DFT results

rhombohedral Al1 As1 Cd1 Ge3 Se1 Si3 (R3m) was studied in r2SCAN, where its density equals 4.33 g/cm³ and its cohesive energy equals 3.79 eV/atom. Within r2SCAN, monoclinic Al2 Mg1 N11 Zr7 (Cm) is found to have a density of 5.60 g/cm³ and an energy above competing phases of 67 meV/atom. tetragonal Ba1 Mg1 Te2 (I-42d) was studied in r2SCAN+rVV10, where its density equals 4.73 g/cm³ and its cohesive energy equals 3.72 eV/atom. Within r2SCAN+rVV10, K2Cu3Se3 (Cmcm) is found to have a density of 3.97 g/cm³, an energy above competing phases of 109 meV/atom, a cohesive energy of 3.40 eV/atom and a states at Fermi level of 0.22 per eV per atom. Within r2SCAN, Zn2SiS2 (R3m) is found to have a density of 3.75 g/cm³ and a cohesive energy of 3.44 eV/atom. Within rev-vdW-DF2, hexagonal Na1 P1 Pb1 (P63mc) is found to have a density of 5.34 g/cm³ and an energy above competing phases of 59 meV/atom. Within r2SCAN, hollandite TiO2 (I4/m) is found to have a density of 3.45 g/cm³, an energy above competing phases of 65 meV/atom and a cohesive energy of 6.72 eV/atom. In experiments on it, the density is 3.46 g/cm³ (hollandite TiO2(H)). In experiments on TiO2 (phase not stated), the cohesive energy is 6.59 eV per atom (atomization enthalpy at 298 K, from measured heats, thermochemical cycle). Within r2SCAN, TaNb5InSb (Cmmm) is found to have a density of 9.86 g/cm³, an energy above competing phases of 40 meV/atom, a cohesive energy of 5.81 eV/atom and a states at Fermi level of 1.28 per eV per atom. Within r2SCAN+rVV10, tetragonal Au2 Cu3 (I4/mmm) is found to have a density of 14.16 g/cm³, an energy above competing phases of 18 meV/atom, a cohesive energy of 4.04 eV/atom and a states at Fermi level of 0.28 per eV per atom. Within r2SCAN, SnNb6Se8 (P-3) is found to have a density of 7.07 g/cm³, an energy above competing phases of 60 meV/atom, a cohesive energy of 5.04 eV/atom and a states at Fermi level of 0.16 per eV per atom. cubic Bi3 O12 Y5 (Im-3m) was studied in r2SCAN, where its density equals 6.65 g/cm³, its energy above competing phases equals 67 meV/atom and its cohesive energy equals 5.93 eV/atom. AlTa2O6 (P42/mnm) was studied in r2SCAN+rVV10, where its density equals 8.41 g/cm³, its energy above competing phases equals 35 meV/atom and its cohesive energy equals 7.29 eV/atom. Within r2SCAN+rVV10, orthorhombic Ge1 Hg1 S1 (Imm2) is found to have a density of 6.78 g/cm³, an energy above competing phases of 64 meV/atom and a cohesive energy of 2.75 eV/atom. Within r2SCAN, orthorhombic La2 O9 Se3 (Pnma) is found to have a density of 5.07 g/cm³, an energy above competing phases of -66 meV/atom and a cohesive energy of 4.97 eV/atom. HfO2 (Pbca) was studied in r2SCAN, where its density equals 10.09 g/cm³, its energy above competing phases equals 10 meV/atom and its cohesive energy equals 7.81 eV/atom. When HfO2 (phase not stated) is measured, the density is 10.108 g/cm³ (X-ray diffraction) and the cohesive energy is 7.815 eV per atom (heats of formation). Within r2SCAN, rhombohedral Pb3 Sr1 (R-3m) is found to have a density of 7.91 g/cm³, an energy above competing phases of 143 meV/atom and a states at Fermi level of 0.31 per eV per atom. tetragonal Ca1 Co4 (I4/mmm) was studied in r2SCAN, where its density equals 6.16 g/cm³, its energy above competing phases equals 165 meV/atom, its cohesive energy equals 4.01 eV/atom and its states at Fermi level equals 0.69 per eV per atom. Within r2SCAN+rVV10, monoclinic Br2 In1 K1 (P21/m) is found to have a density of 3.15 g/cm³, an energy above competing phases of 59 meV/atom and a cohesive energy of 2.93 eV/atom. Within r2SCAN, monoclinic In1 Pt2 Sb1 Se2 (P21) is found to have a density of 10.30 g/cm³, an energy above competing phases of -9 meV/atom, a cohesive energy of 4.12 eV/atom and a states at Fermi level of 0.10 per eV per atom. rock-salt DySb was studied in r2SCAN, where its density equals 7.97 g/cm³, its energy above competing phases equals -308 meV/atom and its states at Fermi level equals 0.11 per eV per atom. Within r2SCAN+U, monoclinic O3 Tl2 V1 (P21/m) is found to have a density of 7.28 g/cm³ and an energy above competing phases of 45 meV/atom. Within r2SCAN, tetragonal Nb3 O8 Ti1 (P-4m2) is found to have a density of 4.87 g/cm³, an energy above competing phases of 98 meV/atom, a cohesive energy of 6.72 eV/atom and a states at Fermi level of 0.44 per eV per atom. CaPt3O7 (R-3) was studied in r2SCAN, where its density equals 8.25 g/cm³, its energy above competing phases equals 85 meV/atom and its cohesive energy equals 4.63 eV/atom. Within r2SCAN+rVV10, triclinic B1 C2 Cl1 F12 O2 (P1) is found to have a density of 2.29 g/cm³, an energy above competing phases of 35 meV/atom and a cohesive energy of 4.05 eV/atom. tetragonal O6 Sr2 Ta1 Ti1 (I4/m) was studied in r2SCAN+D3, where its density equals 6.69 g/cm³, its energy above competing phases equals -2 meV/atom and its states at Fermi level equals 0.23 per eV per atom. tetragonal Au11 Ga20 K1 (P4/mmm) was studied in r2SCAN+rVV10, where its density equals 9.76 g/cm³, its energy above competing phases equals 13 meV/atom, its cohesive energy equals 3.45 eV/atom and its states at Fermi level equals 0.28 per eV per atom. Within r2SCAN+U, triclinic La3 Nd1 Ni2 O12 Ti2 (P-1) is found to have a density of 6.60 g/cm³ and an energy above competing phases of 12 meV/atom. Within r2SCAN+rVV10, SrCa7Sb8S16F8 (P1) is found to have a density of 3.93 g/cm³, an energy above competing phases of 2 meV/atom and a cohesive energy of 4.36 eV/atom. Within r2SCAN, BiGaO3 (Cmc21) is found to have a density of 8.34 g/cm³ and a cohesive energy of 4.40 eV/atom. Li2VO3 (Cc) was studied in r2SCAN+U, where its density equals 3.71 g/cm³ and its energy above competing phases equals 46 meV/atom. Within r2SCAN, tetragonal Ag1 Au2 Cu1 Si2 Te8 Zn2 (P-4) is found to have a density of 6.42 g/cm³, an energy above competing phases of 40 meV/atom and a cohesive energy of 2.95 eV/atom. α-SnSe was studied in r2SCAN+rVV10, where its density equals 6.04 g/cm³, its energy above competing phases equals -91 meV/atom and its cohesive energy equals 3.56 eV/atom. Experimentally, it has a density of 6.18 g/cm³ (theoretical (fully dense) density) and a cohesive energy of 619 kJ/mol (heats of formation).